r2SCAN predicts that the Co-Rh-Zn-Al compound CoRhZnAl (space group F-43m) has a rigidity modulus of 92.9 GPa, an E of 236 GPa, a Poisson's ratio of 0.27, a crystal density of 8.36 g/cm³, a bulk modulus under hydrostatic loading of 169 GPa and a universal elastic anisotropy (A<sub>U</sub>) of 0.56.
r2SCAN+rVV10 gives C<sub>14</sub>H<sub>20</sub>Cl<sub>2</sub>N<sub>2</sub>Na<sub>2</sub>O<sub>7</sub>S<sub>2</sub> (space group C2) a rigidity modulus of 8.7 GPa, an E of 22.4 GPa, a Poisson's ratio of 0.28, a crystal density of 1.72 g/cm³, a bulk modulus under hydrostatic loading of 16.9 GPa and a universal elastic anisotropy (A<sub>U</sub>) of 0.72.
r2SCAN+U predicts that sodium zirconium vanadium fluoride (NaZr<sub>2</sub>VF<sub>11</sub>) (space group C2/m) has a rigidity modulus of 28.3 GPa, an E of 74.8 GPa, a Poisson's ratio of 0.32, a crystal density of 3.55 g/cm³, a bulk modulus under hydrostatic loading of 66.6 GPa and a universal elastic anisotropy (A<sub>U</sub>) of 6.5.
r2SCAN gives Y4AgIn3 (space group P4/mmm) a rigidity modulus of 31.3 GPa, an E of 80.9 GPa, a Poisson's ratio of 0.29, a crystal density of 6.48 g/cm³, a bulk modulus under hydrostatic loading of 64.5 GPa and a universal elastic anisotropy (A<sub>U</sub>) of 1.2.